{"compound": "indium gallium oxide (amorphous, 1 In per 5 Ga)", "system": "In atom (neighbours O at 2.09, 2.10, 2.11 and 2.54 Å; nearest metal Ga at 3.17 Å; 1.84 Å from the defect) with the most spin in its sphere at an O vacancy with one H 3.9 Å away (charge 0; as H on metal; the missing O was bonded to 1 In and 2 Ga; the metals nearest to the vacant site are Ga at 1.8 Å, In at 1.8 Å, Ga at 2.3 Å, In at 3.3 Å and Ga at 3.5 Å)", "method": "HSE06 on r2SCAN geometries", "remark": "not checked against measurements; a learned potential made the glass; this method's Ga and In couplings were 30 to 70% too small in two measured radicals; the isotropic part lacks core polarization; this form is never the stable one in HSE06", "isotropic ¹¹⁵In HFCC [MHz]": 2849, "smallest-magnitude eigenvalue of the In-115 hyperfine matrix [MHz]": 2772, "A_mid(¹¹⁵In) (hyperfine principal value of intermediate magnitude) [MHz]": 2774, "principal ¹¹⁵In hyperfine coupling constant of greatest magnitude [MHz]": 3002}